We ran r2SCAN+DMFT at 600 K with a fixed double counting on CrMnSi$_4$ (space group Cmmm) (double counting: fixed, bands: r2scan, kelvin: 600) and found that its resistivity change with the assumed scattering rate scaled by 0.1 is 73 %.
When TiVFe$_4$Ge$_2$ (space group R$\bar{3}$m) (double counting: fixed, bands: r2scan, kelvin: 600) is calculated with r2SCAN+DMFT at 600 K with a fixed double counting, the resistivity change with the assumed scattering rate scaled by 0.1 is 35 % and the electronic thermal conductivity κ$_e$ in the paramagnetic state at 600 K from DMFT is 2.6 W/m-K.
When Mg$_2$OsTcO$_6$ (space group R3) (double counting: following, bands: r2scan, kelvin: 600) is calculated with r2SCAN+DMFT at 600 K, the resistivity change with the assumed scattering rate scaled by 0.1 is 29 %, the thermoelectric power factor S²σ of the paramagnetic phase at 600 K from DMFT is 1.2 μW/(cm K²) and the electronic thermal conductivity κ$_e$ in the paramagnetic state at 600 K from DMFT is 5.0 W/m-K.
When Mg$_2$Fe$_3$Si$_3$N$_8$ (space group P1) (double counting: fixed, bands: r2scan, kelvin: 600) is calculated with r2SCAN+DMFT at 600 K with a fixed double counting, the resistivity change with the assumed scattering rate scaled by 0.1 is 17 %, the thermoelectric power factor S²σ of the paramagnetic phase at 600 K from DMFT is 0.2 μW/(cm K²) and the electronic thermal conductivity κ$_e$ in the paramagnetic state at 600 K from DMFT is 0.9 W/m-K.
We ran r2SCAN+DMFT at 600 K on SrSmNiO$_4$ (space group I4mm) (double counting: following, bands: r2scan, kelvin: 600) and found that its resistivity change with the assumed scattering rate scaled by 0.1 is 33 % and its electronic thermal conductivity κ$_e$ in the paramagnetic state at 600 K from DMFT is 5.4 W/m-K.